Simulation summary

[r2SCAN] ZnAl4As4S (space group R3m): compression modulus = 75 GPa
[PBEsol] WTa5Ag2 (space group No. 115): compression modulus = 210 GPa
[PET-OMat-S (machine-learned potential)] Zr5SnSi2 (space group No. 140): compression modulus = 108 GPa
[PBEsol] NaCd2InSe4 (space group No. 121): compression modulus = 41 GPa
[SevenNet-0 (machine-learned potential)] Li2UO3 (space group No. 12) (remark: doubtful: the cell is unstable against strain in DFT): compression modulus = 75 GPa
[CHGNet 0.3.0 (machine-learned potential)] BaSc2FeO6 (space group No. 148): compression modulus = 88 GPa
[MACE-MPA-0 (machine-learned potential)] Au3Sn (space group No. 59): compression modulus = 93 GPa
[SevenNet-0 (machine-learned potential)] MnNi2 (space group No. 11): compression modulus = 166 GPa
[r2SCAN] IrPb2 (space group No. 225): compression modulus = 97 GPa
[PBEsol] ZnAl5 (space group No. 65): compression modulus = 83 GPa
[PET-OMat-S (machine-learned potential)] Li2Ni3As (space group R-3m): compression modulus = 106 GPa
[HSE06] ZrBi2Sb (space group No. 36): compression modulus = 72 GPa
[PBEsol] CuCd2GaTe4 (space group No. 121): compression modulus = 49 GPa
[vdW-DF2] Mg6Te5Se (space group No. 12): compression modulus = 41 GPa
[SevenNet-l3i5 (machine-learned potential)] CdLaAu2Zn2 (space group P-3m1): compression modulus = 75 GPa
[PBEsol] Ba3SeO6 (space group No. 148): compression modulus = 106 GPa
[SevenNet-l3i5 (machine-learned potential)] In2F3 (space group No. 12): compression modulus = 37 GPa
[PBEsol] RbBrF (space group No. 139): compression modulus = 22 GPa
[r2SCAN] Mg4LaGa3 (space group No. 123): compression modulus = 54 GPa
[MACE-MPA-0 (machine-learned potential)] Sr2ZnSb2 (space group No. 36): compression modulus = 29 GPa
[r2SCAN] Zr2NbMo3 (space group No. 166): compression modulus = 182 GPa
[PET-MAD-S 1.6 (machine-learned potential)] Cd5MgSSe5 (space group P3m1): compression modulus = 50 GPa
[Stillinger-Weber (force field)] CdHg2Zn2Se5 (space group No. 160), at the lattice parameters of CdHg2Zn2S5: compression modulus = 86 GPa
[PBEsol] Sc3Hf2TaIr6 (space group No. 65): compression modulus = 193 GPa
[PBEsol] Mg3Hg2Te5 (space group No. 119): compression modulus = 38 GPa
[PET-OMat-S (machine-learned potential)] NbCo4Ru5 (space group No. 123): compression modulus = 232 GPa
[MACE-MPA-0 (machine-learned potential)] SrZnOTe (space group No. 186): compression modulus = 42 GPa
[PBEsol] Ti2CdCl4 (space group No. 12): compression modulus = 19 GPa
[MACE-MPA-0 (machine-learned potential)] Sc4Rh3Cu (space group No. 123): compression modulus = 117 GPa
[PET-OMat-S (machine-learned potential)] Na2HgSnCl6 (space group R3): compression modulus = 24 GPa
[PBEsol] Hg2Cd2SeTe3 (space group P3m1): compression modulus = 43 GPa
[MACE-MPA-0 (machine-learned potential)] MnCd2Bi3S6 (space group C2/m) (remark: not the ground state): compression modulus = 51 GPa